First-principles data

formula  case  functional  remark  result
InGaZnO$_4$ in the amorphous phase  Zn atom (bonded to 5 O; 3.88 Å from the defect) at interstitial H (charge -1; as H on metal; nearest metals Ga at 1.6 Å, In at 2.5 Å, In at 2.8 Å, In at 3.1 Å and Ga at 3.2 Å)  LAK on r2SCAN geometries  such values missed their lab check; a learned potential made the glass; usually not the lowest form at this charge  ⁶⁷Zn quadrupole coupling constant (C_Q) 16.0 MHz
indium zinc oxide (amorphous, 1 In per 3 Zn)  Zn atom (bonded to 4 O; 3.51 Å from the defect) at an O vacancy holding one H (charge +1; as H on metal; the missing O was bonded to 1 In and 3 Zn; nearest metals Zn at 1.9 Å, In at 2.1 Å, Zn at 2.3 Å, Zn at 2.8 Å and Zn at 3.2 Å)  DFT-r2SCAN  such values missed their lab check; a learned potential made the glass  ⁶⁷Zn quadrupole coupling constant (C_Q) 17.7 MHz; EFG asymmetry parameter η 0.57
In-Ga-Zn oxide (amorphous, 1:1:4 metal atomic ratio)  Zn atom (bonded to 4 O at 1.94 to 2.02 Å), quenched, defect-free, sample ID 3  LAK on r2SCAN geometries  such values missed their lab check; a learned potential made the glass  ⁶⁷Zn quadrupole coupling constant (C_Q) 21.8 MHz
In-Ga-Zn oxide (amorphous, 2:1:1 metal atomic ratio)  Zn atom (bonded to 3 O; to 4 O without the defect; 3.50 Å from the defect) at an O vacancy holding one H (charge -1; as H on metal; the missing O was bonded to 2 In and 1 Ga; nearest metals Ga at 1.5 Å, In at 1.7 Å, In at 2.3 Å, Ga at 3.8 Å and In at 3.9 Å)  LAK on r2SCAN geometries  such values missed their lab check; a learned potential made the glass; metals trap two of the electrons, and in HSE06 such forms are almost never as stable as charge +1  ⁶⁷Zn quadrupole coupling constant (C_Q) 49.1 MHz
amorphous In-Ga-Zn oxide (In:Ga:Zn = 1:2:1)  Zn atom (bonded to 4 O at 1.91 to 2.10 Å), defect-free, quenched sample 4  r2SCAN with semicore states  such values missed their lab check; a learned potential made the glass  ⁶⁷Zn quadrupole coupling constant (C_Q) -27.5 MHz
amorphous In-Ga-Zn oxide (In:Ga:Zn = 5:1:3)  Zn atom (bonded to 6 O; 2.58 Å from the defect) at interstitial H (charge +1; as a hydroxyl; nearest metals In at 2.6 Å, Zn at 2.6 Å, In at 2.6 Å, In at 2.6 Å and In at 2.7 Å)  HSE06 on r2SCAN geometries  such values missed their lab check; a learned potential made the glass  ⁶⁷Zn quadrupole coupling constant (C_Q) 10.2 MHz
In-Ga-Zn oxide (amorphous, 5:1:6 metal atomic ratio)  Zn atom (bonded to 4 O at 2.01 to 2.08 Å), quenched, defect-free, sample ID 2  LAK on r2SCAN geometries  such values missed their lab check; a learned potential made the glass  ⁶⁷Zn quadrupole coupling constant (C_Q) 22.2 MHz
gallium zinc oxide (amorphous, 1 Ga per 5 Zn)  Zn atom (bonded to 4 O; 2.67 Å from the defect) at interstitial H (charge +1; as a hydroxyl; nearest metals Zn at 2.4 Å, Zn at 2.6 Å, Zn at 2.6 Å, Zn at 2.6 Å and Zn at 2.7 Å)  HSE06 on r2SCAN geometries  such values missed their lab check; a learned potential made the glass  ⁶⁷Zn quadrupole coupling constant (C_Q) -30.1 MHz
In-Ga-Zn oxide (amorphous, 1:1:2 metal atomic ratio)  Zn atom (bonded to 4 O; 3.59 Å from the defect) at an O vacancy holding one H (charge +1; as H on metal; the missing O was bonded to 1 In and 3 Zn; nearest metals Zn at 1.8 Å, In at 2.1 Å, Zn at 2.3 Å, Zn at 2.5 Å and Zn at 3.6 Å)  HSE06 on r2SCAN geometries  such values missed their lab check; a learned potential made the glass  ⁶⁷Zn quadrupole coupling constant (C_Q) -17.3 MHz
gallium zinc oxide (amorphous, 1 Ga per 1 Zn)  Zn atom (bonded to 4 O; 2.67 Å from the defect) at interstitial H (charge -1; as a hydroxyl; nearest metals Ga at 2.4 Å, Zn at 2.4 Å, Zn at 2.7 Å, Zn at 3.1 Å and Zn at 3.2 Å)  LAK on r2SCAN geometries  such values missed their lab check; a learned potential made the glass; metals trap two of the electrons, and in HSE06 such forms are almost never as stable as charge +1; includes a lasting rearrangement of the glass  ⁶⁷Zn quadrupole coupling constant (C_Q) -23.7 MHz
amorphous In-Ga-Zn oxide (In:Ga:Zn = 4:2:3)  Zn atom (bonded to 4 O at 1.93 to 2.01 Å), defect-free, quenched sample 2  DFT-r2SCAN  such values missed their lab check; a learned potential made the glass  ⁶⁷Zn quadrupole coupling constant (C_Q) -18.0 MHz; EFG asymmetry parameter η 0.67
In-Ga-Zn oxide (amorphous, 1:3:6 metal atomic ratio)  Zn atom (bonded to 4 O at 1.90 to 2.03 Å), quenched, defect-free, sample ID 1  DFT-r2SCAN  such values missed their lab check; a learned potential made the glass  ⁶⁷Zn quadrupole coupling constant (C_Q) -12.5 MHz; EFG asymmetry parameter η 0.55